DFT results

single Hf atom on suspended single-layer 1H-WS2 with one V_S in the top face
functional: RPBE on r2SCAN+rVV10 geometries
remark: not checked against measurements
out-of-plane diffusion barrier across the sheet from the top side, from the landing site: 6.59 eV
energy barrier for penetration through the sheet from below, measured from the landing site: 3.18 eV

abstraction SiH4(g) + H(g) → SiH3(g) + H2(g)
functional: PW6B95-D3(BJ)//ωB97X-D3(BJ)
enthalpy of reaction at 298 K: -50.2 kJ/mol

the product complex of the gas-phase silylation Hf(CH3O)4 + Si2H6 → Hf(CH3O)3(SiH3) + SiH3OCH3, singlet
functional: PW6B95-D3(BJ)//ωB97X-D3(BJ)
remark: not checked against measurements
enthalpy change from the free reactants at 298 K: 5.9 kJ/mol

amorphous In-Ga-Zn oxide (In:Ga:Zn = 3:1:1), In atom (bonded to 6 O; 3.39 Å from the defect) at an O vacancy (charge +2; the missing O was bonded to 4 In; nearest metals In at 2.4 Å, Ga at 2.4 Å, In at 2.6 Å, In at 2.7 Å and In at 2.7 Å)
functional: LAK on r2SCAN geometries
remark: such values missed their lab check, which had only other elements; a learned potential made the glass; the structure isn't a minimum in HSE06
QCC C_Q for In-115: 173 MHz

zinc blende Zn0.67Mg0.33O with uncompensated vacancies on 2.08% of the O sites, stress-free, one quasi-random Zn32Mg16O47 cell
functional: r2SCAN meta-GGA
remark: not checked against measurements
lattice parameter a: 4.539 angstrom

CoSi (P213), Ti on the Co site (Ti_{Co})
functional: PBEsol + defect scattering theory
remark: not checked against measurements; only the initial slope, as a whole at.% may add far less; may not be converged with the cell's size; it's magnetic in only some functionals
dilute-limit defect resistivity per at.%: 3150 μΩ cm per at.%

Ge (Fd-3m), interstitial Co at the Lomer edge dislocation, Burgers vector 1/2⟨110⟩, line along ⟨110⟩, glide plane (001), core structure: 5/7 ring, one defect per 16.1 Å of line
functional: r2SCAN meta-GGA
remark: the crystal between the cell's cores is strongly sheared
dNN(Co) at the dislocation core, q = +1: 2.45 angstrom
Löwdin Q(Co), core site, charge state +1: 0.80 e
Hirshfeld moment on the Co atom at the dislocation core (q = +1): 1.78 μ_B
distance r from the core center, most stable site, charge state +1: 4.9 angstrom
ΔV/V (Voronoi) of its most favorable site in the clean core (q = +1): 4.6 %

SnS monolayer (SnS structure type), structure relaxed starting from a polar configuration
functional: r2SCAN+rVV10
remark: not checked against measurements
armchair lattice constant: 4.336 angstrom
lattice parameter (zigzag): 3.965 angstrom
thickness measured from the bottom atomic plane to the top atomic plane: 2.97 angstrom
polar displacement of the metal atoms along the armchair direction: 0.427 angstrom
in-plane component of the 2D polarization: 343 pC/m
Z_eff per metal atom over its polar displacement: 4.3 e

initially bare Cu(110), after adsorbing 2.8 S per nm², 0.72 nm² cell
functional: r2SCAN+rVV10
q_Cu from Bader analysis before modification, averaged over surface Cu that will bond to 1 added S: -0.01 e
⟨q_Bader⟩ after modification, surface Cu coordinated by 1 added S: 0.15 e
dbb(Cu–Cu), mean over intact back bonds, before modification, surface Cu bonded to 1 added S: 2.484 angstrom
mean Cu–Cu back-bond length after modification, intact back bonds of surface Cu bonded to 1 added S: 2.508 angstrom

α-quartz SiO2 (P3221), Ga on Si's site, in its lowest form at each charge
functional: HSE06 hybrid DFT
remark: not checked against measurements
relaxation volume (charge state +1, electron reservoir at the VBM): 7.7 Å3
relaxation volume (charge state +1, electron reservoir at the CBM): 24.5 Å3

contact between two (001) faces of C54-phase TiSi2 with 11.9 interfacial chlorine atoms per square nanometer, stacking order from bottom to top, parallel close-packed directions, axes chosen so that a < b < c
functional: LAK + Landauer transport
remark: the same calculation in r2SCAN missed its lab check on sharp joins of pure metals; an idealized interface; a lower structure may exist
RA: 99.2 fΩ m²
mean electron reflection probability: 98.2 %
Landauer conductance per unit cross-sectional area: 0.009892 ×10¹⁵ S/m²

gas-phase dissociation Ru(MeCp)(NH2) → Ru(MeCp) + NH2
functional: r2SCAN-D4//ωB97X-D3(BJ)
remark: not checked against measurements
bond dissociation energy at 0 K: 4.01 eV

hydroxylated monoclinic HfO2(-111), with 2.3 terminal OH and 2.3 bridging OH per nm², band of the C-C stretch of CH bonded to two C (mixed with the bend of CH bonded to two C; skeletal bend at CH bonded to two C; the 3rd highest in wavenumber of 3 such; one mode per cell) at the reacting site after the step OH* + aniline → NHPh* + H2O, 1.3 nm² cell
functional: r2SCAN+rVV10
remark: not checked against measurements; the product may have lower forms
IR intensity per cell from the dynamic dipole normal to the surface: 0.6 km/mol

4H-SiC (P63mc), Be on Si's site, on the hexagonal site of Si, net spin 2 μB at charge 0 and 1 μB at charge -1
functional: HISS
remark: the spin is unsure; such values missed their lab check
effective mode energy in charge state 0, one-dimensional 0/-1 configuration coordinate: 52 meV
Franck–Condon relaxation energy in charge state -1 after a vertical transition from charge state 0: 0.78 eV
S (q = -1, from the q = 0 geometry): 9.4
effective mode energy in charge state -1, one-dimensional 0/-1 configuration coordinate: 79 meV

stack of amorphous SiO2 on β-Ga2O3(001), the stack's interface 1
functional: r2SCAN meta-GGA
remark: one small model of the interface; the same calculation in HSE06 missed its lab check
valence band offset (VBM of β-Ga2O3 less that of amorphous SiO2): 0.21 eV
conduction band offset (CBM of amorphous SiO2 less that of β-Ga2O3): 3.13 eV

Σ33 (714)[11-2] symmetric tilt grain boundary in CsCl-type NiAl
functional: RPBE
remark: not checked against measurements
work of separation of the interface: 2.47 J/m2